Within LDA (VWN), a (111)-oriented surface of L12-ordered AgCu3 (thickness t = 4.3 Å) is found to have an average DOS within approximately ±0.2 eV of the Fermi level of 0.301 states/eV per atom. The (0001) surface of ZrCu3 [P63/mmc] (6.3 Å film) was studied in GGA-PBEsol, where its average DOS within approximately ±0.2 eV of the Fermi level equals 0.962 states/eV per atom. Cu2RhSe4 (copper rhodium selenide) [P2/m, no. 10] was studied in HSEsol, where its average DOS within approximately ±0.2 eV of the Fermi level equals 0.372 states/eV per atom. Within HISS, a (100) film of ZrAgAl (about 11 Å thick, with Cu for the outermost Ag) is found to have an average DOS within approximately ±0.2 eV of the Fermi level of 0.512 states/eV per atom. A (110)-oriented surface of Zr4CN3 [P4/mmm, no. 123] (thickness t = 11.5 Å) was studied in HSE, where its average DOS within approximately ±0.2 eV of the Fermi level equals 0.299 states/eV per atom. Within r²SCAN, a (10-10)-oriented surface of intermetallic PtCu2 [P-3m1, no. 164] (thickness t = 11.6 Å) is found to have an average DOS within approximately ±0.2 eV of the Fermi level of 0.466 states/eV per atom. A (100)-oriented surface of intermetallic Sc2Pt5Zn [Pbam, no. 55] (thickness t = 13.9 Å) was studied in HSE, where its average DOS within approximately ±0.2 eV of the Fermi level equals 0.208 states/eV per atom. Within BEEF-vdW, a (010)-oriented surface of intermetallic LaCo2Zn5 [Immm, no. 71] (thickness t = 10.8 Å) is found to have an average DOS within approximately ±0.2 eV of the Fermi level of 0.567 states/eV per atom. Within GGA-PBEsol, intermetallic MgZrPtAg [F-43m, no. 216] is found to have an average DOS within approximately ±0.2 eV of the Fermi level of 0.686 states/eV per atom, a ⟨vF⟩ of 4.221 10⁵ m/s, a Hill shear modulus of 37.88 GPa, a Hill-averaged Young's modulus of 103.8 GPa, a c11 of 164.3 GPa and a c12 of 118.4 GPa. Within GGA-PBEsol, the (100) surface of TiCoGe2 [P4/nmm] (3.7 Å film) (remark: doubtful) is found to have an average DOS within approximately ±0.2 eV of the Fermi level of 0.608 states/eV per atom. Within N12, intermetallic ScAg2Zn [P4mm, no. 99] is found to have an average DOS within approximately ±0.2 eV of the Fermi level of 0.699 states/eV per atom and a ⟨vF⟩ of 3.606 10⁵ m/s. Within TM, intermetallic Mg5Y [P4/mmm, no. 123] (remark: doubtful) is found to have an average DOS within approximately ±0.2 eV of the Fermi level of 0.555 states/eV per atom. A (10-10)-oriented surface of intermetallic Zr3Co2PdAl3 [P-62m, no. 189] (thickness t = 18.0 Å) was studied in OFR2, where its average DOS within approximately ±0.2 eV of the Fermi level equals 0.722 states/eV per atom. Within HSE03, a (100)-oriented surface of intermetallic Hf2Co2Au [P4/mbm, no. 127] (thickness t = 10.4 Å) is found to have an average DOS within approximately ±0.2 eV of the Fermi level of 0.815 states/eV per atom. Within HSE12, Sn3Sb2As [I4/mmm, no. 139] is found to have an average DOS within approximately ±0.2 eV of the Fermi level of 0.345 states/eV per atom. A (101) film of Th2Ge (about 12 Å thick, with Sn for the outermost Ge) was studied in HSE, where its average DOS within approximately ±0.2 eV of the Fermi level equals 0.825 states/eV per atom. The (110) surface of MnAuAg [I4mm] (11.8 Å film) was studied in GGA-PBEsol (remark: doubtful), where its average DOS within approximately ±0.2 eV of the Fermi level equals 0.448 states/eV per atom. A (10-10)-oriented surface of intermetallic Ti2Ru3Ga [P-3m1, no. 164] (thickness t = 11.1 Å) was studied in MS-B86bl, where its average DOS within approximately ±0.2 eV of the Fermi level equals 0.450 states/eV per atom. Within HSE, a (11-20)-oriented surface of intermetallic Pt2CuIn4 [R-3m, no. 166] (thickness t = 8.6 Å) is found to have an average DOS within approximately ±0.2 eV of the Fermi level of 0.373 states/eV per atom. Within GGA-PBEsol, intermetallic YZn2Ga [P63/mmc, no. 194] is found to have an average DOS within approximately ±0.2 eV of the Fermi level of 0.180 states/eV per atom, a Hill shear modulus of 43.25 GPa, a Hill-averaged Young's modulus of 110.2 GPa, a c11 of 141.7 GPa, a c12 of 74.48 GPa and a c13 of 48.91 GPa. A (110)-oriented surface of PtGaGe (platinum gallium germanide) [F-43m, no. 216] (thickness t = 10.5 Å) was studied in optB86b-vdW (remark: doubtful), where its average DOS within approximately ±0.2 eV of the Fermi level equals 0.405 states/eV per atom. A (110)-oriented surface of FeAuSb4 (iron gold antimonide) [P2/m, no. 10] (thickness t = 6.3 Å) was studied in WC, where its average DOS within approximately ±0.2 eV of the Fermi level equals 0.461 states/eV per atom. Within BEEF-vdW, a (110)-oriented surface of Sc5As4Se [I4/m, no. 87] (thickness t = 18.1 Å) is found to have an average DOS within approximately ±0.2 eV of the Fermi level of 0.258 states/eV per atom. A sheet of Ni5AlSe2 [I4/mmm] (1 layer) was studied in vdW-DF3-opt1, where its average DOS within approximately ±0.2 eV of the Fermi level equals 0.449 states/eV per atom.